Simulation summary

Calculations on the ligand transfer O* + TaF5 → O-TaF4* + F*, which hands F to a top Si atom (originally bonded to 4 O) on amorphous SiO2 (1.4 free OH per nm²) (periodic surface cell, 1.45 nm² in area) with transition-state theory on rev-vdW-DF2//r2SCAN+rVV10 (remark: not checked against measurements; a higher saddle may lie on the way; a lower path may exist; one patch of a glass that a learned potential made; the barrier may be largely the molecule's release from another site; the site is in a strained three-membered ring; the surface is metastable, as it has a lower form) yield a log10 r (r in s⁻¹ per free site) from the gas phase at 1 Torr, 150 °C of -0.9, a log10 r (r in s⁻¹ per free site) from the gas phase at 1 Torr, 250 °C of -0.8, a log10 r (r in s⁻¹ per free site) from the gas phase at 1 Torr, 350 °C of -0.7, a log10(k/s⁻¹) from the adsorbed state at 150 °C of -0.6, a log10(k/s⁻¹) from the adsorbed state at 250 °C of 1.7 and a log10(k/s⁻¹) from the adsorbed state at 350 °C of 3.3.
Calculations on the reaction Si2H6(g) → SiH3* + SiH3* (dissociative adsorption; SiH3 goes to the In atom and SiH3 to the Sb atom) at two bonded surface atoms (bare In and bare Sb) on adsorbate-free InSb(110) (slab model with a 1.80 nm² lateral cell) with transition-state theory on RPBE//r2SCAN+rVV10 (remark: r2SCAN+rVV10 missed its lab check on barriers) yield a log10 r (r in s⁻¹ per free site), from the gas phase at 1 Torr and 300 °C of -12.8, a log10 r (r in s⁻¹ per free site), from the gas phase at 1 Torr and 400 °C of -10.5 and a log10 r (r in s⁻¹ per free site), from the gas phase at 1 Torr and 500 °C of -8.8.
With transition-state theory on RPBE//r2SCAN+rVV10, we obtain for the reaction CH3(g) + H* → CH4(g) (abstraction by a radical) at a surface N adatom on H-passivated InN(0001) (2×2) surface with N adatoms (slab model with a 1.30 nm² lateral cell) (remark: r2SCAN+rVV10 missed its lab check on barriers; a higher saddle may lie on the way; the barrier may be largely the molecule's release from another site) a log10 r (r in s⁻¹ per free site), from the gas phase at 1 Torr and 400 °C of 1.6, a log10 r (r in s⁻¹ per free site), from the gas phase at 1 Torr and 550 °C of 2.1 and a log10 r (r in s⁻¹ per free site), from the gas phase at 1 Torr and 700 °C of 2.4.
With transition-state theory on HSE06-D3(BJ)//r2SCAN+rVV10, we obtain for the reaction O-ZrCl3* + H2O → O-ZrCl2(OH)* + HCl (co-reactant's ligand exchange; following O-H* + ZrCl4 → O-ZrCl3* + HCl; the grafted Zr is bonded to two O and one OH of the surface) on hydroxylated monoclinic HfO2(-111), with 2.3 terminal OH and 2.3 bridging OH per nm² (simulation box cross-sectional area: 1.31 nm2) (remark: r2SCAN+rVV10 missed its lab check on barriers; a higher saddle may lie on the way; the barrier may be largely the molecule's release from another site; the products lie above the transition state) a log10 of the barrier-crossing rate in s⁻¹ per vacant site from the gas phase at 400 °C and 1 Torr of 0.9, a log10(k/s⁻¹) from the adsorbed state at 100 °C of -7.7, a log10(k/s⁻¹) from the adsorbed state at 200 °C of -3.1, a log10(k/s⁻¹) from the adsorbed state at 300 °C of -0.2 and a log10(k/s⁻¹) from the adsorbed state at 400 °C of 1.9.
Calculations on the reaction NH3(g) + CH3* → NH2* + CH4(g) (exchange with a surface group; the molecule's H atom bonds to the surface group's C atom, and the rest of the molecule stays on the surface) at a surface Ga atom on clean GaN(10-10) apart from one Mg atom occupying the nearest like top-layer site not bonded to the site (H adsorbed on a neighbouring N atom, 1.32 nm² slab cell) with transition-state theory on rev-vdW-DF2//r2SCAN+rVV10 (remark: not checked against measurements) yield a log10 r (r in s⁻¹ per free site), from the gas phase at 1 Torr and 700 °C of 1.6, a log10 r (r in s⁻¹ per free site), from the gas phase at 1 Torr and 900 °C of 1.8, a log10 r (r in s⁻¹ per free site), from the gas phase at 1 Torr and 1100 °C of 1.9, a log10(k/s⁻¹) from the adsorbed state at 700 °C of 5.8, a log10(k/s⁻¹) from the adsorbed state at 900 °C of 7.0 and a log10(k/s⁻¹) from the adsorbed state at 1100 °C of 7.9.
Calculations on the etch step Br2(g) → Br (on a further H) + Br (on the site's own Ge and its neighbour Ge), with the surface's Ge-Ge (the named bond) and Ge-H parted, which frees HBr (the first reaction of Br2 near the Ge-Ge dimer bond of (*Ge)2(*GeH)GeBr) on H-Ge(100) surface (2×1, 1 H on each dimer atom) (simulation box with 1.28 nm² in-plane area) with transition-state theory on RPBE//r2SCAN+rVV10 (remark: r2SCAN+rVV10 missed its lab check on barriers; another bond may react more easily) yield a log₁₀ of the barrier-crossing rate (s⁻¹ per free site) from the gas phase at 25 °C and 1 Torr of -6.6, a log₁₀ of the barrier-crossing rate (s⁻¹ per free site) from the gas phase at 250 °C and 1 Torr of -2.8 and a log₁₀ of the barrier-crossing rate (s⁻¹ per free site) from the gas phase at 600 °C and 1 Torr of -0.6.
Calculations on the reaction O-H* + TiI4 → O-TiI3* + HI (first ligand exchange) on hydroxylated anatase TiO2(001) with 4.7 terminal OH/nm² (slab model with a 1.28 nm² lateral cell) with transition-state theory on rev-vdW-DF2//r2SCAN+rVV10 (remark: r2SCAN+rVV10 missed its lab check on barriers; a lower path may exist; the products lie above the transition state; the saddle may be that of another motion) yield a log10 r (r in s⁻¹ per free site), from the gas phase at 1 Torr and 100 °C of 1.5, a log10 r (r in s⁻¹ per free site), from the gas phase at 1 Torr and 200 °C of 1.2, a log10 r (r in s⁻¹ per free site), from the gas phase at 1 Torr and 300 °C of 0.9, a log10 r (r in s⁻¹ per free site), from the gas phase at 1 Torr and 400 °C of 0.8, a base-10 logarithm of the rate constant (s⁻¹) at 100 °C, with an intermediate as the initial state of 1.5 and a base-10 logarithm of the rate constant (s⁻¹) at 200 °C, with an intermediate as the initial state of 4.1.
With transition-state theory on r2SCAN+rVV10, we obtain for the reaction NH3 → NH2* + H* (dissociative adsorption) on monolayer h-BN (simulation box cross-sectional area: 1.35 nm2) (remark: this method missed its lab check on barriers) a log10 of the barrier-crossing rate in s⁻¹ per vacant site from the gas phase at 100 °C and 1 Torr of -20.2, a log10 of the barrier-crossing rate in s⁻¹ per vacant site from the gas phase at 200 °C and 1 Torr of -15.5, a log10 of the barrier-crossing rate in s⁻¹ per vacant site from the gas phase at 300 °C and 1 Torr of -12.5, a log10 of the barrier-crossing rate in s⁻¹ per vacant site from the gas phase at 400 °C and 1 Torr of -10.3, a log10(k/s⁻¹) from the adsorbed state at 100 °C of -14.4 and a log10(k/s⁻¹) from the adsorbed state at 200 °C of -9.6.
With transition-state theory on ωB97M-V//r2SCAN+rVV10, we obtain for the reaction O-Ti(OiPr)3* + H2O → O-Ti(OH)(OiPr)2* + iPrOH (co-reactant's ligand exchange; following O-H* + Ti(OiPr)4 → O-Ti(OiPr)3* + iPrOH; the grafted Ti is bonded to two O and one OH of the surface) on a-Ta2O5 surface, OH coverage 4.7 nm⁻² (slab model with a 1.27 nm² lateral cell) (remark: r2SCAN+rVV10 missed its lab check on barriers; one patch of a glass that a learned potential made; the barrier may be largely the molecule's release from another site; the products lie above the transition state) a log10 r (r in s⁻¹ per free site), from the gas phase at 1 Torr and 100 °C of -2.2, a log10 r (r in s⁻¹ per free site), from the gas phase at 1 Torr and 200 °C of -1.4, a log10 r (r in s⁻¹ per free site), from the gas phase at 1 Torr and 300 °C of -0.8, a log10 r (r in s⁻¹ per free site), from the gas phase at 1 Torr and 400 °C of -0.3, a log10(k/s⁻¹) from the adsorbed state at 100 °C of -0.2 and a log10(k/s⁻¹) from the adsorbed state at 200 °C of 2.4.
Calculations on the etch step (*Si)(*SiF)SiF2 + F2(g) → (*Si)SiF3 + *SiF2 (F2 breaking the Si-Si chain bond; once the site has reacted with 1 F2) on Si(110), with one F on each top Si atom (1.25 nm² cell) with transition-state theory on rev-vdW-DF2//r2SCAN+rVV10 (remark: r2SCAN+rVV10 missed its lab check on barriers; a lower path may exist; for an etchant aimed at that atom, though a free one may go elsewhere) yield a log₁₀ of the barrier-crossing rate (s⁻¹ per free site) from the gas phase at 25 °C and 1 Torr of 4.7, a log₁₀ of the barrier-crossing rate (s⁻¹ per free site) from the gas phase at 250 °C and 1 Torr of 4.2 and a log₁₀ of the barrier-crossing rate (s⁻¹ per free site) from the gas phase at 600 °C and 1 Torr of 4.0.
With transition-state theory on r2SCAN+rVV10, we obtain for the reaction Al(CH3)3(g) → Al(CH3)2* + CH3* (dissociative adsorption) at the two atoms of one dimer (bare As and bare As) on clean InAs(001)(2×4)-β2 (at a top dimer, A_cell = 2.96 nm²) (remark: this method missed its lab check on barriers) a log10 r (r in s⁻¹ per free site), from the gas phase at 1 Torr and 400 °C of -3.4, a log10 r (r in s⁻¹ per free site), from the gas phase at 1 Torr and 550 °C of -2.7, a log10 r (r in s⁻¹ per free site), from the gas phase at 1 Torr and 700 °C of -2.2, a log10(k/s⁻¹) from the adsorbed state at 400 °C of 2.3, a log10(k/s⁻¹) from the adsorbed state at 550 °C of 4.3 and a log10(k/s⁻¹) from the adsorbed state at 700 °C of 5.6.
With transition-state theory on rev-vdW-DF2//r2SCAN+rVV10, we obtain for the etch step CF3I(g) → CF3 (on 1 O and 2 Sr) + I (on 2 Sr), with the surface's Ti-O, Sr-O and Sr-O parted (CF3I breaking its C-I bond) on bare tetragonal SrTiO3(001), SrO-ended (1.21 nm² cell) (remark: not checked against measurements) a log10 r (r in s⁻¹ per free site) from the gas phase at 1 Torr, 250 °C of -6.0, a log10 r (r in s⁻¹ per free site) from the gas phase at 1 Torr, 600 °C of -2.7, a log10(k/s⁻¹) from the adsorbed state at 25 °C of -14.5, a log10(k/s⁻¹) from the adsorbed state at 250 °C of -2.8 and a log10(k/s⁻¹) from the adsorbed state at 600 °C of 3.5.
With transition-state theory on r2SCAN+rVV10, we obtain for the etch step (*N)SiCl3 + Cl2(g) → *NCl + SiCl4(g) (Cl2 breaking the last Si-N back bond; once the site has reacted with 2 HCl) on (0001) surface of β-Si3N4 terminated by Cl (6.0 nm⁻²) and NH (6.0 nm⁻²) (simulation box with 1.50 nm² in-plane area) (remark: this method missed its lab check on barriers; a lower path may exist; includes the strain of a crowded layer) a log₁₀ of the barrier-crossing rate (s⁻¹ per free site) from the gas phase at 25 °C and 1 Torr of -28.7, a log₁₀ of the barrier-crossing rate (s⁻¹ per free site) from the gas phase at 250 °C and 1 Torr of -15.4, a log₁₀ of the barrier-crossing rate (s⁻¹ per free site) from the gas phase at 600 °C and 1 Torr of -8.2, a log10(k/s⁻¹) for barrier crossing from the adsorbed state at 25 °C of -22.5 and a log10(k/s⁻¹) for barrier crossing from the adsorbed state at 250 °C of -7.9.
With transition-state theory on r2SCAN+rVV10, we obtain for the reaction H(g) + CH3* → CH2* + H2(g) (abstraction by a radical) at a surface Si atom on otherwise H-covered 4H-SiC(0001) (a neighbouring Si bears H, 0.98 nm² cell) (remark: this method missed its lab check on barriers) a log10 r (r in s⁻¹ per free site), from the gas phase at 1 Torr and 1100 °C of 4.5, a log10 r (r in s⁻¹ per free site), from the gas phase at 1 Torr and 1350 °C of 4.6 and a log10 r (r in s⁻¹ per free site), from the gas phase at 1 Torr and 1600 °C of 4.7.
Calculations on the reaction OH* + NH3 → NH2* + H2O (surface group's replacement) on amorphous InGaZnO4 with 6.9 × 10¹⁴ OH groups/cm² (simulation box cross-sectional area: 1.16 nm2) with transition-state theory on RPBE//r2SCAN+rVV10 (remark: not checked against measurements; a higher saddle may lie on the way; one patch of a glass that a learned potential made; the barrier may be largely the molecule's release from another site) yield a log10 of the barrier-crossing rate in s⁻¹ per vacant site from the gas phase at 200 °C and 1 Torr of -5.6, a log10 of the barrier-crossing rate in s⁻¹ per vacant site from the gas phase at 300 °C and 1 Torr of -4.4, a log10 of the barrier-crossing rate in s⁻¹ per vacant site from the gas phase at 400 °C and 1 Torr of -3.5, a log10(k/s⁻¹) from the adsorbed state at 100 °C of -1.1, a log10(k/s⁻¹) from the adsorbed state at 200 °C of 1.7 and a log10(k/s⁻¹) from the adsorbed state at 300 °C of 3.5.
Calculations on the reaction Ge2H6(g) → Ge2H5* + H* (dissociative adsorption; Ge2H5 goes to the Ge atom and H to the Sn atom) at the two atoms of one dimer (bare Ge and bare Sn) on otherwise H-covered Ge(001)-2×1 (2.56 nm² cell) with transition-state theory on HSE06-D3(BJ)//r2SCAN+rVV10 (remark: r2SCAN+rVV10 missed its lab check on barriers) yield a log10 r (r in s⁻¹ per free site), from the gas phase at 1 Torr and 300 °C of -0.2, a log10 r (r in s⁻¹ per free site), from the gas phase at 1 Torr and 400 °C of 0.1, a log10 r (r in s⁻¹ per free site), from the gas phase at 1 Torr and 500 °C of 0.4, a log10(k/s⁻¹) from the adsorbed state at 300 °C of 4.9, a log10(k/s⁻¹) from the adsorbed state at 400 °C of 6.0 and a log10(k/s⁻¹) from the adsorbed state at 500 °C of 6.9.
With transition-state theory on rev-vdW-DF2//r2SCAN+rVV10, we obtain for the reaction HCl(g) → Cl* + H* (dissociative adsorption) at two atoms of one trimer (bare As and bare As) on bare GaAs(111)B surface in its (2×2) phase (slab model with a 1.66 nm² lateral cell) (remark: r2SCAN+rVV10 missed its lab check on barriers; a lower path may exist) a log10 r (r in s⁻¹ per free site), from the gas phase at 1 Torr and 400 °C of -4.1, a log10 r (r in s⁻¹ per free site), from the gas phase at 1 Torr and 550 °C of -2.7, a log10 r (r in s⁻¹ per free site), from the gas phase at 1 Torr and 700 °C of -1.7, a log10(k/s⁻¹) from the adsorbed state at 400 °C of 3.0, a log10(k/s⁻¹) from the adsorbed state at 550 °C of 4.7 and a log10(k/s⁻¹) from the adsorbed state at 700 °C of 5.9.
With transition-state theory on r2SCAN+rVV10, we obtain for the reaction Sb(CH3)3(g) → Sb(CH3)2* + CH3* (dissociative adsorption; Sb(CH3)2 goes to the P atom and CH3 to the In atom) at two bonded surface atoms (bare In and bare P) on (2×2) reconstruction of clean InP(111)A (slab model with a 1.80 nm² lateral cell) (remark: this method missed its lab check on barriers; a higher saddle may lie on the way; a spin crossing wasn't calculated; its electronic state is in doubt; the path was followed in a higher electronic state) a log10 r (r in s⁻¹ per free site), from the gas phase at 1 Torr and 400 °C of -7.2, a log10 r (r in s⁻¹ per free site), from the gas phase at 1 Torr and 550 °C of -5.7, a log10 r (r in s⁻¹ per free site), from the gas phase at 1 Torr and 700 °C of -4.7, a log10(k/s⁻¹) from the adsorbed state at 400 °C of -0.7, a log10(k/s⁻¹) from the adsorbed state at 550 °C of 1.6 and a log10(k/s⁻¹) from the adsorbed state at 700 °C of 3.2.
With transition-state theory on ωB97M-V//r2SCAN+rVV10, we obtain for the ligand transfer Cl* + CH3COOH → CH3COO* + HCl, which hands CH3COO to a top Ni atom (originally bonded to 5 Cl) on NiCl2 (10-14) surface (periodic surface cell, 1.44 nm² in area) (remark: r2SCAN+rVV10 missed its lab check on barriers; the products lie above the transition state) a log10 r (r in s⁻¹ per free site) from the gas phase at 1 Torr, 150 °C of 0.0, a log10 r (r in s⁻¹ per free site) from the gas phase at 1 Torr, 250 °C of 0.1, a log10 r (r in s⁻¹ per free site) from the gas phase at 1 Torr, 350 °C of 0.3, a log10(k/s⁻¹) from the adsorbed state at 150 °C of 0.9, a log10(k/s⁻¹) from the adsorbed state at 250 °C of 3.2 and a log10(k/s⁻¹) from the adsorbed state at 350 °C of 4.8.
With transition-state theory on RPBE//r2SCAN+rVV10, we obtain for the ligand transfer F* + TiCl4 → Cl* + TiFCl3, which hands Cl to a top Hf atom (originally bonded to 6 F; already with 2 Cl in place of as many F) on HfF4 (100) surface (periodic surface cell, 1.52 nm² in area) (remark: r2SCAN+rVV10 missed its lab check on barriers; a higher saddle may lie on the way; other bonds change too; the barrier may be largely the molecule's release from another site; the saddle may be that of another motion) a log10 r (r in s⁻¹ per free site) from the gas phase at 1 Torr, 150 °C of -18.1, a log10 r (r in s⁻¹ per free site) from the gas phase at 1 Torr, 250 °C of -14.7 and a log10 r (r in s⁻¹ per free site) from the gas phase at 1 Torr, 350 °C of -12.3.
Calculations on the reaction AsH3(g) + Cl* → AsH2* + HCl(g) (exchange with a surface group; the molecule's H atom bonds to the surface group's Cl atom, and the rest of the molecule stays on the surface) at a surface Al atom on otherwise clean AlAs(110) (a neighbouring As bears H, 1.36 nm² cell) with transition-state theory on RPBE//r2SCAN+rVV10 (remark: not checked against measurements; the barrier may be largely the molecule's release from another site; the products lie above the transition state; the saddle may be that of another motion) yield a log10 of the barrier-crossing rate in s⁻¹ per vacant site from the gas phase at 400 °C and 1 Torr of -7.8, a log10 of the barrier-crossing rate in s⁻¹ per vacant site from the gas phase at 550 °C and 1 Torr of -5.8, a log10 of the barrier-crossing rate in s⁻¹ per vacant site from the gas phase at 700 °C and 1 Torr of -4.5, a log10(k/s⁻¹) from the adsorbed state at 400 °C of 0.4, a log10(k/s⁻¹) from the adsorbed state at 550 °C of 2.7 and a log10(k/s⁻¹) from the adsorbed state at 700 °C of 4.2.
Calculations on the etch step COF2(g) → COF (on 1 O) + F (on 1 W) (COF2 breaking its C-F bond) on bare monoclinic WO3(001) (1.08 nm² cell) with transition-state theory on ωB97M-V//r2SCAN+rVV10 (remark: not checked against measurements) yield a log10 r (r in s⁻¹ per free site) from the gas phase at 1 Torr, 250 °C of -5.1, a log10(k/s⁻¹) from the adsorbed state at 25 °C of -9.4 and a log10(k/s⁻¹) from the adsorbed state at 250 °C of -0.4.